| formula | symmetry | case | measured | method | remark | surface energy σ [J/m2] |
|---|---|---|---|---|---|---|
| half-Heusler MnNiSb | F$\bar{4}$3m, no. 216 | (110) surface, 10.3 Å thick | - | DFT (LDA) | - | 1.72 |
| CoGaNbRh | F$\bar{4}$3m, no. 216 | (110) surface, 8.6 Å thick | - | PET-OMat-S (machine-learned potential) | - | 1.69 |
| AsScSe | Pnma, no. 62 | (001) surface, 13.6 Å thick | - | hybrid DFT (HSE06) | - | 0.65 |
| Cd$_{2}$MgS$_{3}$ | Cmc2$_{1}$, no. 36 | (010) surface, 7.1 Å thick | - | hybrid DFT (HSE06) | - | 0.42 |
| In$_{3}$Pd$_{2}$Sr$_{2}$ | C2/m, no. 12 | (001) surface, 20.9 Å thick | - | DFT (PBEsol) | - | 0.95 |
| Br$_{2}$ClRb | Cm, no. 8 | (010) surface, 7.7 Å thick | - | DFT (r2SCAN) | doubtful: it includes the strain energy of another functional's geometry | 0.13 |
| cadmium(II) selenide | P4$_{2}$/mnm, no. 136 | (100) surface, 11.1 Å thick | - | r2SCAN+D3(BJ)-ATM+SOC | doubtful: it includes the strain energy of another functional's geometry | 0.31 |
| NiSiTh | I4$_{1}$md, no. 109 | (100) surface, 8.1 Å thick | - | DFT (LDA) | doubtful: it includes the strain energy of another functional's geometry | 1.89 |
| AgCu$_{9}$ | P4/mmm, no. 123 | (110) surface, 7.3 Å thick | - | hybrid DFT (HSE06) | doubtful: it includes the strain energy of another functional's geometry | 1.26 |
| Li2SrAsH | Cmcm | (100) surface, 6.3 Å film | - | r2SCAN+SOC | doubtful: it includes the strain energy of another functional's geometry | 0.74 |
| AgAl$_{2}$AuO$_{4}$ | P$\bar{6}$m2, no. 187 | (11$\bar{2}$0) surface, 7.2 Å thick | - | DFT (r2SCAN) | - | 1.43 |
| CoFeSi | P$\bar{6}$2m, no. 189 | (10$\bar{1}$0) surface, 15.2 Å thick | - | hybrid DFT (HSE06) | doubtful: it includes the strain energy of another functional's geometry | 2.31 |
| barium monosilicide | Pnma, no. 62 | (010) surface, 8.1 Å thick | - | DFT (PBEsol) | - | 0.67 |
| Co | P6/mmm | (0001) surface, 4.0 Å film | Co (phase not stated): mean surface energy = 2.282 J/m² (high temperature, printed temperature unit doubtful) | DFT (r2SCAN) | - | 2.79 |
| NbRh2Al3 | P4/mmm | (110) surface, 6.2 Å film | - | hybrid DFT (HSE06) | doubtful: it includes the strain energy of another functional's geometry | 2.12 |
| BiOsSe | P2$_{1}$/c, no. 14 | (100) surface, 12.0 Å thick | - | LAK | doubtful: it includes the strain energy of another functional's geometry | 0.81 |
| Hf4ZrC5 | I4/m | (110) surface, 15.5 Å film | - | DFT (r2SCAN) | - | 2.83 |
| full-Heusler AuBiSr$_{2}$ | - | (110) surface, 8.3 Å thick | - | DFT (r2SCAN) | - | 0.54 |
| CoGa2Al6 | P-62m | (10-10) surface, 5.9 Å film | - | r2SCAN+rVV10 | - | 1.13 |
| Cu$_{2}$Pd$_{3}$ | P4/mmm, no. 123 | (110) surface, 7.7 Å thick | - | DFT (r2SCAN) | - | 1.72 |
| S$_{4}$SnTi | P2$_{1}$/c, no. 14 | (001) surface, 6.1 Å thick | - | DFT (r2SCAN) | - | -0.13 |
| WCrB | Immm | (100) surface, 4.6 Å film | - | PET-OMat-S (machine-learned potential) | - | 3.87 |
| CeRuAsO | P4/nmm | (100) surface, 12.2 Å film | - | DFT (PBEsol) | - | 1.62 |
| copper chromium disulfide | R3m, no. 160 | (11$\bar{2}$0) surface, 5.2 Å thick | - | DFT (PBEsol) | - | 0.78 |
| AlCHf$_{2}$ MAX phase | - | (11$\bar{2}$0) surface, 8.1 Å thick | - | DFT (PBEsol) | - | 2.51 |
| BiCsN | C2/m, no. 12 | (010) surface, 8.1 Å thick | - | HSE12s+SOC | doubtful: it includes the strain energy of another functional's geometry | 0.12 |
| Pd3AuZn4 | P4/mmm | (110) surface, 8.2 Å film | - | hybrid DFT (HSE06) | doubtful: it includes the strain energy of another functional's geometry | 1.24 |
| Sr2CuSi | R3m | (11-20) surface, 10.4 Å film | - | DFT (PBEsol) | - | 0.74 |
| AsCrPd | Pnma, no. 62 | (001) surface, 7.5 Å thick | - | DFT (r2SCAN) | doubtful: it includes the strain energy of another functional's geometry | 1.21 |
| RhRuTiZn | F$\bar{4}$3m, no. 216 | (110) surface, 10.6 Å thick | - | r2SCAN+SOC | - | 2.13 |
| ordered Mg$_{0.2}$Hg$_{0.4}$Zn$_{0.4}$Te | R3m, no. 160 | (11$\bar{2}$0) surface, 4.5 Å thick | - | DFT (PBEsol) | - | 0.21 |
| BeHg$_{3}$Te$_{4}$ | I$\bar{4}$2m, no. 121 | (100) surface, 12.6 Å thick | - | hybrid DFT (HSE06) | doubtful: the cells may differ in a second way, such as a distortion that only some of them made, so their differences needn't come from the stated change | 0.42 |